Calculated properties

* hexagonal NiCoAs (P-62m), neutral Co vacancy defect (VCo), 27-atom host supercell: HSE06 electronic DOS in a window of about ±0.4 eV centered on the Fermi energy 0.271 states/eV per atom
* Ni5Pt2Fe2, (100) surface slab, thickness: approx. 12 Å, indexing: ordered cell, substitution: Co for outermost Ni: HISS net spin moment 1.53 Bohr magnetons per atom
* SnMgSi2O6, two-dimensional structure: PBEsol (remark: doubtful) E_vac − E_CBM 0.95 eV
* tetragonal Ir2LaGe2 (P4/nmm): HISS electronic DOS in a window of about ±0.4 eV centered on the Fermi energy 0.401 states/eV per atom
* monoclinic Ag2CdAu7 (C2/m): r²SCAN+rVV10 electronic DOS in a window of about ±0.4 eV centered on the Fermi energy 0.257 states/eV per atom
* LaRh6In5 (Cmmm), (010) surface, 6.8 Å film: r2SCAN surface energy σ 1.36 J/m^2
* PbSbO2I (P21/m), (010) surface, 10.6 Å film: HSE06 (remark: doubtful: it includes the strain energy of another functional's geometry) surface energy σ 0.23 J/m^2
* tetragonal InBaP (P4/nmm), neutral In-on-Ba antisite (InBa), 24-atom supercell, referenced to the pure elements: HSE06 (remark: doubtful: it includes the strain energy of another functional's geometry) E_form 3.11 eV